r2SCAN+rVV10 gives SiH2(NHtBu)2 adsorbed on amorphous SiO2 with 4.1 OH per nm² (not dissociated, surface concentration 0.69E14 cm-2) (remark: one small patch, and a learned potential made the glass; the surface is metastable, as it has a lower form) a shortest hydrogen bond (O-H···N, from the surface's H to the acceptor) of 1.78 Å, a largest change in C-N bond length on adsorption of 0.025 Å and a largest change in Si-N bond length on adsorption of 0.019 Å. r2SCAN on r2SCAN+rVV10 geometries gives W-site-doped 2H-WS2 (P63/mmc) with an atomic ratio Ta/(W + Ta) of 2% (3.7×10²⁰ cm⁻³) (bulk layered structure, periodically repeated neutral impurities, r2SCAN+rVV10 lattice of the pure host, spin-orbit coupling not included) (remark: the same calculation in HSE06 missed its lab check) an optical effective mass of the holes of 0.726 m_e and a unscreened plasma energy of 0.836 eV. LDA on rescaled PBEsol geometries predicts that the B step (close-packed, with a triangular microfacet) on the N-ended (111) surface of TiN (Fm-3m) ((331) vicinal, 6.0 Å terraces, step height 1 layer, no reconstruction, 2nd-lowest-energy edge termination (PBEsol, midpoint μ), min. CN = 2 at N, N excess 0.33 atoms/period vs bulk + terraces) (remark: such dipoles came out smaller than the few measured ones) has a step dipole moment per period (positive if it lowers the work function) of -0.185 D. r2SCAN on r2SCAN+rVV10 geometries gives the reaction Si-O + H2O → Si-OH + H-O of one molecule with one Si-O bond in La2Si2O7 (amorphous) (for cleavage of an individual 1.59 Å Si–O bond chosen for a low-lying transition state, target Si bearing 4 O, departing O shared by 1 Si and 2 La at 105° and 141° to that bond) (remark: not checked against measurements; a learned potential made the glass; other bonds change too; the search is unsure in glasses with a metal) an energy of the molecule beside the bond before it reacts (relative to the free gas and the empty glass) of -0.42 eV. HSE06-D3//r2SCAN+rVV10 gives the N2/α-Al2O3(0001) adsorption system, bare surface (not dissociated, surface concentration 0.73E14 cm-2) an adsorption energy (negative if bound) of -0.47 eV. HISS gives O-vacancy defect near the interface of an amorphous Al2O3 film on amorphous In3GaZn2O8 (interface 1, depth 5.4 Å into a-In3GaZn2O8, CN(In) = 3, CN(Zn) = 1) (remark: one site in one model; a metastable level in HSE06; the glass itself may hold the carrier; not converged with the cell's size; a charge may be bound only by the small cell; the same calculation in HSE06 missed its lab check) a transition level above valence band of amorphous In3GaZn2O8 (+1/0) of 2.74 eV. r2SCAN+rVV10 predicts that ZrO2:Li (6.25 cat%) in the monoclinic P21/c phase with compensating V_O on 4.69% of sites (0 GPa, Zr30Li2O61 quasirandom supercell, single configuration) (remark: not checked against measurements) has a shortest edge of the pseudocubic cell of 5.148 Å, a middle edge of the pseudocubic cell of 5.176 Å and a longest edge of the pseudocubic cell of 5.317 Å. r2SCAN+rVV10 predicts that one Xe atom in sp²-bonded amorphous BN (solute at rest in its lowest-energy site in one amorphous cell, centred 2.71 Å from the nearest atom of the solute-free host, minimum solute–host separation r(Xe–N) = 3.07 Å) (remark: the glass is a bond-switching model) has a Bader charge of Xe of 0.04 e, a largest displacement of an atom of the glass of 0.37 Å and a strain energy of the glass of 0.28 eV. r2SCAN-D4//ωB97X-D3(BJ) gives gaseous Li(OAc) (name: (acetato)lithium) (remark: not checked against measurements) a vertical ionization energy of 9.62 eV and an adiabatic ionization energy of 8.74 eV. HSE06 hybrid DFT predicts that FeB-type YPt (Pnma) (r2SCAN structure, axes b < c < a) has a ballistic conductance per area (across the (111) plane) of 0.467 ×10¹⁵ S/m². HSE06 hybrid DFT predicts that a tantalum-for-hafnium substitution (Ta_Hf) in monoclinic HfO2 (P2_1/c) (total magnetic moment 1 μB for q = 0 and 2 μB for q = -1) (remark: the host also self-traps holes; such energies were too low in their lab check) has a vertical emission energy if radiative (hole capture at charge -1) of 4.36 eV. optB88-vdW//rev-vdW-DF2 gives loss of one Cl atom from adsorbed SiBr3Cl to the surface, forming SiBr3* and Cl*, on Si-terminated NbSi2(10-12) (remark: the same calculation in rev-vdW-DF2 missed its lab check; the path may rise further; only an estimate, as no saddle converged) an activation barrier from the adsorbed reactant of 0.43 eV and an energy of the transition state relative to the gas-phase reactant of -0.19 eV.